Calculated properties

With r2SCAN+rVV10, we obtain for a neutral Ag vacancy in AgCr2Te4 (Fd-3m) (Ag-rich) an E_form of 0.68 eV.

Calculations on the neutral Ni vacancy in infinite-layer LaNiO₂ (Ni-rich limit) with r2SCAN+U yield an E_form of -0.36 eV.

With r2SCAN, we obtain for the neutral Ga vacancy in weberite CuF₇GaNa₂ (Wyckoff position 4e at (0, 0.75, 0.25), Ga-rich limit) (remark: ends as Na on Ga's site beside a vacancy of Na) an E_form of 7.51 eV.

With r2SCAN, we obtain for the neutral Ge vacancy in CuAl2-type iron digermanide (Ge-rich limit) an E_form of 1.21 eV.

With r2SCAN, we obtain for the neutral Pd vacancy in Pd₂V (Immm, No. 71) (Pd-rich limit) an E_form of 2.02 eV.

Calculations on the neutral O vacancy in hexagonal GaO₃Y (P6₃cm, No. 185) (4b site (1/3, 2/3, 0.26), O-rich conditions) with r2SCAN yield an E_form of 4.86 eV.

With r2SCAN+U, we obtain for the neutral Fe vacancy in F₂FeO₂Sb (C2/c, No. 15) (Fe-rich limit) an E_form of 6.21 eV.

With r2SCAN, we obtain for the neutral O vacancy in 12R-Ba₄O₁₂Ru₃Zr (Wyckoff position 18h (0.16, 0.84, 0.46), in the O-rich limit) an E_form of 3.63 eV.

With r2SCAN, we obtain for the neutral Ga vacancy in GaN (gallium nitride) (Ga-rich limit) an E_form of 7.45 eV.

With r2SCAN, we obtain for the neutral O vacancy in Ruddlesden–Popper bilayer strontium ruthenate (Ccce, No. 68) (Wyckoff position 16i (0.21, 0.15, 0.04), O-rich limit) an E_form of 3.84 eV.

With r2SCAN, we obtain for a neutral Sc vacancy in YSc5N6 (C2/m) (site 4g at 0 0.33 0, Sc-rich) an E_form of 8.64 eV.

Calculations on the neutral O vacancy in thoreaulite (O₆SnTa₂) (Wyckoff position 8f (0.07, 0.08, 0.59), in the O-rich limit) with r2SCAN yield an E_form of 5.54 eV.

Calculations on the neutral La vacancy in lanthanum zirconate pyrochlore (La-rich limit) with r2SCAN yield an E_form of 13.43 eV.

Calculations on the neutral Ni vacancy in MgNiTb (Cmcm, No. 63) (Ni-rich limit) with r2SCAN yield an E_form of 0.99 eV.

Calculations on the neutral Mn vacancy in hauerite (manganese disulfide) (Mn-rich limit) with r2SCAN yield an E_form of 2.55 eV.

Calculations on the neutral Ag vacancy in Ag₆O₈SeSi (I4₁/amd, No. 141) (Wyckoff position 8e at (0, 0.25, 0.11), Ag-rich limit) with r2SCAN yield an E_form of 0.74 eV.

With r2SCAN, we obtain for the neutral Zr vacancy in NTi₂Zr (Cmmm, No. 65) (Zr-rich limit) an E_form of 4.62 eV.

Calculations on the neutral In vacancy in brownmillerite In₂O₅Sr₂ (In-rich growth, Wyckoff site 4b at x = 0.25, y = 0.56, z = 0.03) with r2SCAN yield an E_form of 5.89 eV.

With r2SCAN+rVV10, we obtain for the neutral Te vacancy in GeSnTe₂ (R3m, No. 160) (lattice site 3a (0 0 0.6), μ_Te at the Te-rich limit) an E_form of 1.72 eV.

With r2SCAN, we obtain for the neutral Zr vacancy in MgN₄ScZr₂ (Imma, No. 74) (4d position, fractional coordinates 0.25, 0.25, 0.75, Zr-rich chemical potential) an E_form of 4.07 eV.

Calculations on the neutral C vacancy in AlCTi₂ MAX phase (P6₃/mmc, No. 194) (C-rich limit) with r2SCAN yield an E_form of 3.33 eV.

With r2SCAN, we obtain for the neutral Si vacancy in BaN₂Si (Cmce, No. 64) (Si-rich limit) an E_form of 8.85 eV.

Calculations on the neutral S vacancy in WSeS (tungsten sulfoselenide) (P-6m2, No. 187) (S-rich limit) with r2SCAN+rVV10 yield an E_form of 3.57 eV.

Calculations on a neutral Se vacancy in Mg3TeSe2 (Cc) (site 4a at 0.39 0.42 0.13, Se-rich) with r2SCAN+rVV10 yield an E_form of 4.51 eV.